Relaxed structures from a DFT study of the etch step (*O)3Si(OH) + HF(g) + H2O(g) → (*O)2SiF(OH) + *OH + H2O(g) (HF breaking the Si-O back bond, with H2O as the proton's relay) on amorphous SiO2 with 2.1 OSiMe3 and 2.1 OH per nm²

They can include metastable forms, forms that only their symmetry keeps from distorting, and reference structures, such as a clean host or a free molecule. Many lattices were held, and may come from another functional. Learned potentials proposed many of the starting structures, and made any amorphous part.

A slab (9 C, 1 F, 39 H, 61 O and 32 Si atoms), relaxed in r2SCAN+rVV10 with the first 34 atoms held:
142
Lattice="12.0481 0 0 -0.1842 12.0409 0 0 0 27.5" pbc="T T F"
H 6.495 8.504 6
H 1.397 2.37 6.221
H 5.891 4.253 6.189
H 11.44 11.547 6.235
O 0.269 11.591 6.618
O 0.771 2.226 6.933
O 8.161 3.645 7.092
H 10.633 4.226 7.212
Si 6.606 3.958 7.436
Si 6.571 8.685 7.449
Si 0.771 0.764 7.654
O 7.192 10.182 7.743
H 2.94 4.14 7.884
Si 9.444 3.98 8.027
O 5.941 2.668 8.148
O 7.549 7.546 8.092
O 5.076 8.57 8.086
O 2.237 0.405 8.21
O 6.488 5.182 8.481
O 9.145 0.083 8.704
O 11.695 0.874 8.784
O 9.067 5.368 8.81
O 3.884 10.753 8.875
O 9.703 2.679 8.951
Si 7.654 6.183 8.968
Si 7.948 10.878 9
Si 3.326 0.06 9.347
Si 10.2 1.178 9.301
Si 4.285 9.267 9.312
O 8.806 9.659 9.647
O 2.968 8.441 9.835
O 6.863 11.426 10.101
O 5.329 9.28 10.562
O 2.308 11.819 10.685
Si 3.012 4.299 9.331
O 3.012 5.896 9.457
O 4.473 1.162 9.659
Si 5.362 2.516 9.666
O 4.383 3.749 9.989
O 1.803 3.605 10.161
O 7.295 6.459 10.515
Si 2.845 7.02 10.575
O 6.532 2.618 10.799
O 10.333 1.093 10.907
Si 9.199 9.484 11.214
O 1.405 6.791 11.283
O 10.673 10.041 11.481
O 11.734 3.259 11.553
O 4.138 7.024 11.575
Si 1.301 3.324 11.681
O 9.008 7.97 11.716
Si 7.098 11.485 11.704
O 9.039 3.173 11.769
Si 10.451 2.358 11.929
Si 7.677 7.072 11.947
Si 4.966 8.393 11.91
Si 7.605 2.44 12.003
Si 2.01 0.302 12.137
O 7.933 0.857 12.079
O 8.163 10.35 12.109
O 1.986 1.937 12.22
O 0.312 11.859 12.359
O 6.404 7.949 12.533
O 1.681 4.589 12.654
O 5.845 11.276 12.704
Si 1.147 6.135 12.756
Si 11.406 10.643 12.792
O 3.98 9.242 12.863
O 7.997 5.946 13.042
O 11.681 6.176 13.332
O 0.253 9.404 13.315
O 2.755 11.618 13.258
O 10.705 1.849 13.429
O 7.104 2.796 13.505
O 1.926 7.202 13.723
O 10.316 11.274 13.84
Si 3.359 10.273 13.952
Si 1.127 8.498 14.343
H 7.968 10.307 14.376
Si 5.936 11.27 14.353
Si 10.288 0.731 14.514
Si 8.339 6.117 14.634
H 6.513 7.37 14.642
Si 7.335 1.869 14.84
O 9.675 7.028 14.783
O 6.179 0.746 14.867
O 8.736 1.055 14.885
H 4.207 3.399 14.934
H 5.269 4.817 14.921
Si 11.224 6.574 14.877
O 2.272 9.504 14.878
O 7.148 10.33 14.888
O 4.562 10.679 14.938
O 7.04 6.88 15.288
O 8.685 4.742 15.354
O 0.055 7.876 15.374
C 4.675 4.161 15.566
H 8.041 4.122 15.744
O 11.198 0.835 15.822
O 11.532 5.347 15.836
H 3.876 4.771 16
O 7.118 2.796 16.142
H 10.571 9.772 16.184
H 1.404 11.095 16.526
H 0.653 2.716 16.672
H 7.023 7.961 16.716
H 1.966 3.889 16.795
H 9.189 10.675 16.823
Si 5.728 3.403 16.903
H 7.363 9.431 16.859
H 4.54 1.239 17.027
C 10.236 10.406 17.009
Si 11.232 11.961 17.21
C 1.05 3.535 17.278
Si 11.851 4.912 17.411
O 7.225 8.636 17.392
C 1.004 11.648 17.38
H 1.74 0.548 17.462
H 9.817 3.531 17.639
H 6.909 5.466 17.613
C 4.856 2 17.745
H 1.433 6.738 17.812
H 8.533 8.027 17.927
H 10.258 9.79 17.912
C 6.363 4.658 18.108
C 10.266 4.357 18.196
H 9.561 5.193 18.215
F 9.318 7.524 18.202
H 3.96 2.369 18.254
H 1.323 3.136 18.26
C 0.519 6.381 18.296
H 11.845 7.202 18.318
H 1.214 11.058 18.278
H 9.722 1.153 18.533
H 5.492 1.52 18.494
C 10.772 0.877 18.665
H 5.537 5.113 18.664
H 11.338 1.794 18.837
H 7.041 4.198 18.832
H 10.428 4.027 19.227
H 0.765 6.125 19.332
H 10.842 0.263 19.569

A slab (9 C, 1 F, 39 H, 61 O and 32 Si atoms), relaxed in r2SCAN+rVV10 with the first 34 atoms held:
142
Lattice="12.0481 0 0 -0.1842 12.0409 0 0 0 27.5" pbc="T T F"
H 6.495 8.504 6
H 1.397 2.37 6.221
H 5.891 4.253 6.189
H 11.44 11.547 6.235
O 0.269 11.591 6.618
O 0.771 2.226 6.933
O 8.161 3.645 7.092
H 10.633 4.226 7.212
Si 6.606 3.958 7.436
Si 6.571 8.685 7.449
Si 0.771 0.764 7.654
O 7.192 10.182 7.743
H 2.94 4.14 7.884
Si 9.444 3.98 8.027
O 5.941 2.668 8.148
O 7.549 7.546 8.092
O 5.076 8.57 8.086
O 2.237 0.405 8.21
O 6.488 5.182 8.481
O 9.145 0.083 8.704
O 11.695 0.874 8.784
O 9.067 5.368 8.81
O 3.884 10.753 8.875
O 9.703 2.679 8.951
Si 7.654 6.183 8.968
Si 7.948 10.878 9
Si 3.326 0.06 9.347
Si 10.2 1.178 9.301
Si 4.285 9.267 9.312
O 8.806 9.659 9.647
O 2.968 8.441 9.835
O 6.863 11.426 10.101
O 5.329 9.28 10.562
O 2.308 11.819 10.685
Si 3.013 4.295 9.331
O 3.016 5.893 9.45
O 4.473 1.161 9.661
Si 5.365 2.514 9.667
O 4.382 3.745 9.992
O 1.803 3.602 10.162
O 7.321 6.436 10.53
Si 2.855 7.016 10.569
O 6.536 2.613 10.799
O 10.338 1.093 10.908
Si 9.205 9.475 11.212
O 1.414 6.784 11.275
O 10.685 10.025 11.478
O 11.737 3.255 11.573
O 4.146 7.017 11.568
Si 1.305 3.319 11.683
O 9.019 7.963 11.715
Si 7.104 11.475 11.7
O 9.041 3.163 11.791
Si 10.454 2.349 11.942
Si 4.975 8.386 11.904
Si 7.603 2.431 12.009
Si 7.677 7.078 11.965
Si 2.011 0.297 12.138
O 7.932 0.849 12.082
O 8.178 10.352 12.102
O 1.984 1.93 12.224
O 0.323 11.836 12.379
O 6.418 7.984 12.501
O 1.7 4.583 12.653
Si 1.171 6.13 12.748
O 5.843 11.262 12.694
O 3.968 9.239 12.84
Si 11.403 10.623 12.796
O 7.979 6.01 13.123
O 11.707 6.168 13.333
O 0.239 9.384 13.343
O 2.771 11.623 13.26
O 10.713 1.828 13.442
O 7.09 2.78 13.508
O 1.951 7.202 13.711
O 10.3 11.253 13.833
Si 3.36 10.263 13.928
Si 1.146 8.484 14.346
Si 5.958 11.239 14.336
Si 10.269 0.706 14.514
H 8.015 10.343 14.491
Si 8.313 6.267 14.712
Si 7.316 1.854 14.847
H 4.298 3.547 14.754
O 9.727 7.073 14.799
O 6.177 0.71 14.859
O 8.723 1.048 14.882
H 5.281 5.008 14.95
Si 11.251 6.563 14.871
O 2.28 9.509 14.878
O 7.125 10.24 14.854
O 4.572 10.646 14.93
H 7.034 8.065 15.204
O 7.14 7.129 15.421
O 0.114 7.834 15.401
C 4.679 4.267 15.486
O 8.587 4.888 15.467
H 7.935 4.211 15.715
O 11.161 0.764 15.84
O 11.525 5.32 15.828
H 3.82 4.799 15.907
O 7.065 2.815 16.117
H 10.507 9.696 16.165
H 0.496 2.626 16.671
H 1.301 10.995 16.67
Si 5.667 3.444 16.832
H 1.888 3.707 16.787
H 4.619 10.497 16.833
H 9.082 10.523 16.85
H 4.369 1.348 16.856
C 10.145 10.303 16.999
Si 11.099 11.882 17.233
C 0.949 3.421 17.271
Si 11.85 4.877 17.393
C 0.871 11.572 17.494
H 1.601 0.477 17.571
C 4.724 2.049 17.618
H 6.779 5.507 17.615
H 9.736 3.635 17.707
H 1.554 6.597 17.746
H 6.28 11.41 17.718
F 7.101 11.908 17.66
O 4.88 10.658 17.756
H 10.215 9.689 17.903
C 6.266 4.666 18.089
H 4.208 11.26 18.095
H 3.856 2.434 18.162
C 10.246 4.451 18.225
H 9.572 5.314 18.218
H 5.37 1.51 18.317
H 1.19 3.012 18.257
C 0.637 6.298 18.263
H -0.013 7.176 18.313
H 9.504 1.033 18.445
H 1.035 11.006 18.417
C 10.556 0.805 18.642
H 5.42 5.072 18.654
H 11.088 1.742 18.821
H 6.953 4.197 18.799
H 10.402 4.152 19.266
H 0.905 6.02 19.287
H 10.597 0.212 19.561

A slab (9 C, 1 F, 37 H, 60 O and 32 Si atoms), relaxed in r2SCAN+rVV10 with the first 34 atoms held:
139
Lattice="12.0481 0 0 -0.1842 12.0409 0 0 0 27.5" pbc="T T F"
H 6.495 8.504 6
H 1.397 2.37 6.221
H 5.891 4.253 6.189
H 11.44 11.547 6.235
O 0.269 11.591 6.618
O 0.771 2.226 6.933
O 8.161 3.645 7.092
H 10.633 4.226 7.212
Si 6.606 3.958 7.436
Si 6.571 8.685 7.449
Si 0.771 0.764 7.654
O 7.192 10.182 7.743
H 2.94 4.14 7.884
Si 9.444 3.98 8.027
O 5.941 2.668 8.148
O 7.549 7.546 8.092
O 5.076 8.57 8.086
O 2.237 0.405 8.21
O 6.488 5.182 8.481
O 9.145 0.083 8.704
O 11.695 0.874 8.784
O 9.067 5.368 8.81
O 3.884 10.753 8.875
O 9.703 2.679 8.951
Si 7.654 6.183 8.968
Si 7.948 10.878 9
Si 3.326 0.06 9.347
Si 10.2 1.178 9.301
Si 4.285 9.267 9.312
O 8.806 9.659 9.647
O 2.968 8.441 9.835
O 6.863 11.426 10.101
O 5.329 9.28 10.562
O 2.308 11.819 10.685
Si 2.987 4.303 9.325
O 3.013 5.9 9.443
Si 5.346 2.532 9.649
O 4.475 1.163 9.672
O 4.348 3.743 9.988
O 1.774 3.618 10.156
O 7.348 6.425 10.532
Si 2.847 7.018 10.565
O 6.544 2.722 10.725
O 10.345 1.1 10.91
Si 9.263 9.497 11.192
O 1.407 6.785 11.266
O 10.751 10.043 11.428
O 11.756 3.246 11.614
O 4.133 7.026 11.575
O 9.068 3.209 11.735
Si 1.32 3.328 11.69
O 9.054 7.987 11.707
Si 7.146 11.489 11.736
Si 10.452 2.358 11.944
Si 7.608 2.521 11.92
Si 7.743 7.065 11.95
Si 4.975 8.384 11.898
O 7.866 0.934 11.974
Si 2.043 0.309 12.144
O 8.28 10.413 12.073
O 2.03 1.946 12.216
O 0.363 11.852 12.418
O 6.44 7.947 12.455
O 1.727 4.596 12.65
Si 1.185 6.141 12.747
Si 11.417 10.64 12.782
O 4.054 9.267 12.883
O 6.076 11.204 12.935
O 8.052 6.008 13.105
O 2.855 11.665 13.239
O 11.726 6.169 13.335
O 0.22 9.381 13.333
O 7.044 2.937 13.383
O 10.645 1.833 13.451
O 1.965 7.227 13.692
H 6.819 8.87 13.786
O 10.298 11.263 13.791
H 5.213 1.235 13.882
Si 3.416 10.307 13.961
Si 1.156 8.51 14.33
Si 10.094 0.682 14.447
O 5.81 1.04 14.612
O 8.499 1.002 14.596
O 6.867 9.36 14.625
Si 6.117 10.811 14.575
Si 7.187 1.945 14.678
Si 8.418 6.072 14.706
O 2.278 9.551 14.836
Si 11.312 6.546 14.891
O 9.764 6.975 14.867
O 4.561 10.698 15.005
H 4.161 3.536 15.23
O 8.808 4.607 15.226
H 5.171 4.986 15.422
O 0.139 7.849 15.398
H 7.04 7.669 15.484
O 7.197 6.71 15.552
H 8.18 4.047 15.713
O 11.675 5.304 15.82
O 10.786 0.767 15.885
F 6.852 11.414 15.854
C 4.656 4.184 15.961
O 7.134 2.75 16.074
H 10.274 9.649 16.118
H 0.989 10.984 16.464
H 0.357 2.498 16.614
H 1.883 3.388 16.58
H 3.874 4.652 16.568
H 8.828 10.399 16.802
Si 5.846 3.257 17.05
C 9.895 10.224 16.968
H 4.711 1.058 17.069
C 0.964 3.23 17.153
Si 10.828 11.814 17.209
Si 0.022 4.817 17.351
C 0.603 11.485 17.356
H 1.359 0.366 17.492
H 1.953 6.357 17.521
C 5.081 1.755 17.825
H 9.882 3.789 17.814
H 7.062 5.261 17.815
H 9.995 9.594 17.858
H 1.242 2.799 18.12
C 1.074 6.138 18.135
H 0.813 10.831 18.208
C 6.617 4.387 18.301
C 10.488 4.564 18.294
H 9.893 5.483 18.315
H 0.518 7.073 18.252
H 5.802 1.22 18.449
H 4.237 2.043 18.462
H 9.313 0.962 18.556
C 10.371 0.711 18.682
H 10.922 1.645 18.825
H 7.394 3.879 18.879
H 5.86 4.751 19.004
H 1.425 5.831 19.125
H 10.672 4.259 19.33
H 10.47 0.119 19.597

A slab (9 C, 1 F, 37 H, 60 O and 32 Si atoms), relaxed in r2SCAN+rVV10 with the first 34 atoms held:
139
Lattice="12.0481 0 0 -0.1842 12.0409 0 0 0 27.5" pbc="T T F"
H 6.495 8.504 6
H 1.397 2.37 6.221
H 5.891 4.253 6.189
H 11.44 11.547 6.235
O 0.269 11.591 6.618
O 0.771 2.226 6.933
O 8.161 3.645 7.092
H 10.633 4.226 7.212
Si 6.606 3.958 7.436
Si 6.571 8.685 7.449
Si 0.771 0.764 7.654
O 7.192 10.182 7.743
H 2.94 4.14 7.884
Si 9.444 3.98 8.027
O 5.941 2.668 8.148
O 7.549 7.546 8.092
O 5.076 8.57 8.086
O 2.237 0.405 8.21
O 6.488 5.182 8.481
O 9.145 0.083 8.704
O 11.695 0.874 8.784
O 9.067 5.368 8.81
O 3.884 10.753 8.875
O 9.703 2.679 8.951
Si 7.654 6.183 8.968
Si 7.948 10.878 9
Si 3.326 0.06 9.347
Si 10.2 1.178 9.301
Si 4.285 9.267 9.312
O 8.806 9.659 9.647
O 2.968 8.441 9.835
O 6.863 11.426 10.101
O 5.329 9.28 10.562
O 2.308 11.819 10.685
Si 2.988 4.302 9.324
O 3.016 5.901 9.438
Si 5.344 2.53 9.649
O 4.474 1.161 9.664
O 4.346 3.742 9.987
O 1.769 3.628 10.152
O 7.354 6.417 10.534
Si 2.837 7.017 10.558
O 6.548 2.714 10.713
O 10.339 1.105 10.912
O 1.391 6.785 11.249
Si 9.273 9.498 11.19
O 10.757 10.04 11.452
O 11.747 3.262 11.604
O 4.116 7.028 11.579
O 9.052 3.212 11.717
Si 1.313 3.336 11.686
O 9.059 7.987 11.701
Si 7.155 11.488 11.735
Si 10.441 2.376 11.936
Si 7.593 2.524 11.924
Si 7.755 7.058 11.947
Si 4.97 8.378 11.891
O 7.848 0.934 12.001
Si 2.032 0.317 12.14
O 8.293 10.416 12.068
O 2.015 1.953 12.208
O 6.433 7.92 12.444
O 0.341 11.878 12.411
O 1.724 4.608 12.643
Si 1.181 6.152 12.736
Si 11.392 10.68 12.805
O 4.081 9.268 12.902
O 6.107 11.151 12.943
O 8.075 6.021 13.115
O 2.812 11.643 13.239
O 11.73 6.168 13.349
O 7.036 2.976 13.371
O 0.192 9.44 13.408
O 10.628 1.874 13.451
O 1.953 7.262 13.661
H 6.714 8.65 13.836
O 10.257 11.321 13.789
Si 3.414 10.318 13.958
Si 1.155 8.53 14.343
Si 10.05 0.743 14.452
Si 6.128 10.657 14.517
O 8.468 1.101 14.632
O 5.713 1.215 14.606
Si 7.127 2.022 14.692
Si 8.474 6.024 14.706
O 6.777 9.181 14.655
Si 11.343 6.537 14.912
O 9.792 6.963 14.898
O 2.303 9.543 14.852
O 4.578 10.731 14.991
H 4.204 3.824 15.193
O 8.902 4.547 15.158
H 5.316 0.906 15.426
O 0.167 7.839 15.419
H 5.211 5.253 15.51
O 7.258 6.589 15.612
H 7.064 7.541 15.568
H 8.286 4.021 15.7
F 6.897 11.364 15.71
O 11.722 5.296 15.836
O 10.754 0.806 15.89
C 4.672 4.426 15.979
H 10.299 9.664 16.023
O 7.101 2.873 16.077
H 1.012 11.13 16.331
H 0.476 2.509 16.63
H 3.873 4.857 16.591
H 1.956 3.47 16.734
H 8.857 10.363 16.768
C 9.932 10.209 16.897
H 4.197 1.493 17.034
Si 5.817 3.414 17.03
C 1.005 3.255 17.23
Si 10.835 11.811 17.169
C 0.619 11.517 17.276
Si -0.035 4.786 17.382
H 1.351 0.392 17.513
C 4.937 1.916 17.723
H 9.864 3.609 17.672
H 1.795 6.411 17.776
H 10.071 9.555 17.766
H 5.637 1.124 18.01
H 7.114 5.279 17.959
H 0.852 10.775 18.047
H 1.226 2.814 18.208
C 10.379 4.422 18.193
H 9.728 5.301 18.166
C 0.866 6.143 18.288
H 0.255 7.049 18.347
C 6.604 4.408 18.38
H 9.317 0.872 18.583
H 4.381 2.198 18.624
C 10.38 0.63 18.69
H 10.918 1.563 18.874
H 7.335 3.82 18.943
H 5.848 4.772 19.082
H 10.504 4.13 19.241
H 1.118 5.84 19.309
H 10.308 12.037 19.575

A slab (9 C, 1 F, 37 H, 60 O and 32 Si atoms), relaxed in r2SCAN+rVV10 with the first 34 atoms held:
139
Lattice="12.0481 0 0 -0.1842 12.0409 0 0 0 27.5" pbc="T T F"
H 6.495 8.504 6
H 1.397 2.37 6.221
H 5.891 4.253 6.189
H 11.44 11.547 6.235
O 0.269 11.591 6.618
O 0.771 2.226 6.933
O 8.161 3.645 7.092
H 10.633 4.226 7.212
Si 6.606 3.958 7.436
Si 6.571 8.685 7.449
Si 0.771 0.764 7.654
O 7.192 10.182 7.743
H 2.94 4.14 7.884
Si 9.444 3.98 8.027
O 5.941 2.668 8.148
O 7.549 7.546 8.092
O 5.076 8.57 8.086
O 2.237 0.405 8.21
O 6.488 5.182 8.481
O 9.145 0.083 8.704
O 11.695 0.874 8.784
O 9.067 5.368 8.81
O 3.884 10.753 8.875
O 9.703 2.679 8.951
Si 7.654 6.183 8.968
Si 7.948 10.878 9
Si 3.326 0.06 9.347
Si 10.2 1.178 9.301
Si 4.285 9.267 9.312
O 8.806 9.659 9.647
O 2.968 8.441 9.835
O 6.863 11.426 10.101
O 5.329 9.28 10.562
O 2.308 11.819 10.685
Si 3.032 4.291 9.338
O 3.059 5.887 9.48
O 4.469 1.162 9.647
Si 5.372 2.5 9.666
O 4.402 3.736 10.003
O 1.819 3.59 10.163
O 7.325 6.435 10.528
Si 2.849 7.023 10.58
O 6.555 2.561 10.794
O 10.345 1.105 10.909
O 1.395 6.762 11.255
Si 9.095 9.507 11.252
O 10.538 10.136 11.531
O 11.745 3.255 11.581
O 4.104 7.069 11.621
Si 1.316 3.306 11.682
Si 7.004 11.529 11.686
O 9.036 3.154 11.823
O 8.989 7.986 11.751
Si 4.981 8.412 11.936
Si 10.462 2.349 11.954
Si 7.614 2.39 12.012
Si 7.671 7.057 11.971
O 7.985 0.813 12.116
O 7.952 10.293 12.145
Si 2.031 0.279 12.153
O 1.984 1.915 12.231
O 5.528 11.559 12.335
O 0.347 11.799 12.402
O 6.411 7.944 12.516
O 1.72 4.572 12.647
Si 1.165 6.11 12.734
Si 11.369 10.635 12.821
O 4.102 9.288 12.967
H 5.625 0.135 13.08
O 7.982 5.959 13.096
O 11.706 6.107 13.335
O 0.151 9.33 13.293
O 2.813 11.644 13.282
O 10.716 1.831 13.455
O 7.025 2.687 13.498
O 1.929 7.207 13.677
O 10.325 11.276 13.9
H 7.371 10.019 14.013
Si 3.392 10.299 14.007
Si 1.103 8.481 14.302
H 4.309 3.437 14.518
Si 10.291 0.728 14.554
Si 8.31 6.14 14.693
O 6.26 0.523 14.779
Si 7.303 1.776 14.83
H 5.221 4.923 14.831
O 9.709 6.963 14.817
O 2.211 9.527 14.818
Si 11.252 6.513 14.87
O 7.012 9.993 14.915
O 8.751 1.078 14.954
O 4.42 10.69 15.182
C 4.602 4.149 15.296
H 7.024 7.894 15.288
O 8.573 4.708 15.358
O 0.09 7.81 15.37
Si 5.947 11.089 15.447
O 7.127 6.946 15.451
H 3.688 4.638 15.65
H 7.891 4.129 15.731
O 11.189 0.824 15.876
O 11.543 5.288 15.851
O 6.943 2.692 16.107
H 10.631 9.693 16.216
H 4.121 1.257 16.616
H 1.38 11.113 16.586
Si 5.49 3.322 16.707
H 9.174 10.514 16.785
H 0.715 2.763 16.908
C 10.229 10.326 17.011
F 6.182 11.184 17.001
H 1.922 4.024 17.188
Si 11.177 11.913 17.24
C 4.495 1.918 17.404
H 9.713 3.438 17.545
C 0.972 3.615 17.545
Si 11.695 4.918 17.461
C 0.948 11.612 17.459
H 1.676 0.508 17.614
H 6.529 5.393 17.56
H 3.623 2.308 17.938
H 10.26 9.744 17.939
C 6.002 4.543 18.004
H 9.303 5.085 18.029
H 1.112 6.846 18.02
H 5.077 1.313 18.105
C 10.065 4.306 18.109
H 11.462 7.244 18.281
H 1.136 10.971 18.326
C 0.161 6.451 18.387
H 9.602 1.045 18.53
H 5.124 4.938 18.527
H 1.127 3.25 18.565
C 10.657 0.801 18.687
H 6.657 4.08 18.748
H 11.194 1.735 18.87
H 10.148 4.019 19.162
H 0.271 6.239 19.456
H 10.726 0.192 19.594

A slab (9 C, 1 F, 37 H, 60 O and 32 Si atoms), relaxed in r2SCAN+rVV10 with the first 34 atoms held:
139
Lattice="12.0481 0 0 -0.1842 12.0409 0 0 0 27.5" pbc="T T F"
H 6.495 8.504 6
H 1.397 2.37 6.221
H 5.891 4.253 6.189
H 11.44 11.547 6.235
O 0.269 11.591 6.618
O 0.771 2.226 6.933
O 8.161 3.645 7.092
H 10.633 4.226 7.212
Si 6.606 3.958 7.436
Si 6.571 8.685 7.449
Si 0.771 0.764 7.654
O 7.192 10.182 7.743
H 2.94 4.14 7.884
Si 9.444 3.98 8.027
O 5.941 2.668 8.148
O 7.549 7.546 8.092
O 5.076 8.57 8.086
O 2.237 0.405 8.21
O 6.488 5.182 8.481
O 9.145 0.083 8.704
O 11.695 0.874 8.784
O 9.067 5.368 8.81
O 3.884 10.753 8.875
O 9.703 2.679 8.951
Si 7.654 6.183 8.968
Si 7.948 10.878 9
Si 3.326 0.06 9.347
Si 10.2 1.178 9.301
Si 4.285 9.267 9.312
O 8.806 9.659 9.647
O 2.968 8.441 9.835
O 6.863 11.426 10.101
O 5.329 9.28 10.562
O 2.308 11.819 10.685
Si 3.035 4.318 9.339
O 3.138 5.903 9.551
O 4.49 1.139 9.657
Si 5.375 2.494 9.677
O 4.374 3.704 10.005
O 1.771 3.667 10.121
O 7.273 6.463 10.516
Si 2.873 7.052 10.628
O 6.518 2.577 10.848
O 10.304 1.113 10.906
Si 9.284 9.403 11.162
O 1.401 6.8 11.263
O 10.785 9.886 11.41
O 11.661 3.324 11.472
Si 1.231 3.363 11.621
O 4.077 7.174 11.72
O 9.018 7.914 11.692
Si 7.185 11.393 11.702
Si 10.437 2.373 11.931
O 8.981 3.126 11.92
Si 7.634 7.094 11.955
Si 4.96 8.527 12.001
O 8.369 10.379 12.03
Si 1.93 0.342 12.077
O 7.948 0.786 12.076
O 1.898 1.969 12.15
Si 7.556 2.345 12.081
O 0.236 11.873 12.191
O 6.423 8.049 12.524
O 1.625 4.588 12.633
Si 1.116 6.136 12.722
Si 11.459 10.602 12.691
O 6.118 10.989 12.864
O 4.056 9.439 13.011
O 7.89 5.978 13.078
O 2.588 11.662 13.239
O 11.634 6.193 13.259
O 0.359 9.433 13.261
O 10.874 1.843 13.387
O 6.988 2.502 13.6
O 1.901 7.163 13.725
O 10.4 11.255 13.776
Si 3.253 10.428 14.044
H 8.895 10.477 14.233
Si 1.133 8.481 14.321
Si 6.639 10.794 14.424
Si 10.468 0.728 14.473
H 4.325 3.143 14.717
Si 8.256 6.085 14.67
O 8.092 10.167 14.681
Si 11.189 6.561 14.805
O 9.632 6.948 14.798
O 8.967 1.126 14.92
Si 7.422 1.61 14.921
H 5.266 4.636 14.865
O 2.26 9.462 14.919
O 6.617 0.212 15.085
F 5.83 9.619 15.15
O 4.016 11.275 15.191
O 8.587 4.633 15.262
H 6.805 7.695 15.28
O -0.01 7.887 15.298
C 4.668 3.907 15.421
O 7.058 6.791 15.502
O 11.442 0.743 15.739
H 7.94 4.038 15.671
H 3.784 4.434 15.794
O 11.567 5.341 15.765
H 4.259 10.783 15.979
O 7.078 2.551 16.186
H 10.908 9.681 16.354
H 0.687 2.811 16.801
Si 5.639 3.165 16.823
H 9.417 10.481 16.849
H 1.583 11.132 16.805
H 4.394 1.04 16.871
H 1.959 4.004 17.072
C 10.476 10.358 17.095
Si 11.355 11.989 17.208
C 0.993 3.644 17.44
Si 11.788 5.016 17.376
H 1.826 0.689 17.556
C 4.719 1.764 17.623
H 9.708 3.69 17.595
H 6.646 5.301 17.556
C 1.117 11.772 17.56
H 1.349 6.863 17.786
H 9.442 5.379 18.023
H 3.827 2.139 18.134
C 6.164 4.452 18.05
C 10.147 4.546 18.112
H 11.746 7.377 18.136
H 10.529 9.852 18.066
H 9.654 1.184 18.217
C 0.398 6.541 18.221
H 5.338 1.247 18.363
C 10.693 0.986 18.498
H 1.144 3.266 18.456
H 1.271 11.304 18.537
H 5.293 4.837 18.59
H 11.186 1.947 18.655
H 6.86 4.039 18.787
H 10.241 4.297 19.174
H 0.564 6.349 19.286
H 10.68 0.455 19.456
